{"formula": "orthorhombic Mg5TiAu6", "sg": "No. 71", "xc": "r²SCAN", "per-atom electron population of the occupied Ti(3d) states": 3.0, "occupied Ti 3d band center relative to the Fermi level [eV]": -2.08, "per-atom electron population of the occupied Au(5d) states": 9.8, "occupied Au 5d band center relative to the Fermi level [eV]": -5.12}
{"formula": "monoclinic CaGeP2", "sg": "No. 15", "xc": "r²SCAN", "volume per atom [Å3/atom]": 22.5}
{"formula": "tetragonal AlAsS4", "sg": "No. 112", "xc": "r2SCAN+rVV10", "hole effective mass m_h* in the (001) plane [m0]": 1.6, "effective mass of holes in the c direction [m0]": 1.3}
{"formula": "orthorhombic SrCu4Si", "sg": "No. 65", "xc": "r²SCAN", "L*": 80, "a*": 2, "b*": 11, "C* (CIELAB color)": 11}
{"formula": "triclinic TbMoO4Br", "sg": "No. 2", "xc": "r²SCAN", "volume per atom [Å3/atom]": 17.7}
{"formula": "monoclinic Na2CdSnSe2S2", "sg": "No. 5", "xc": "r2SCAN+rVV10", "formation enthalpy [eV atom⁻¹]": -0.91}
{"formula": "monoclinic ordered SrBr1.5Cl0.5", "sg": "No. 12", "xc": "HSE", "calculated band-gap energy [eV]": 5.76}
{"formula": "tetragonal VNi15Sn4", "sg": "No. 123", "xc": "r²SCAN", "calculated band-gap energy [eV]": 0.00}